Calculated properties

SevenNet-0 (machine-learned potential) predicts that Pd7Cu (Fm-3m, #225) has a speed of sound (longitudinal, polycrystalline) of 4.423 km s⁻¹, a polycrystalline transverse sound velocity of 1.889 km s⁻¹ and an elastic Debye temperature θD of 257.3 K.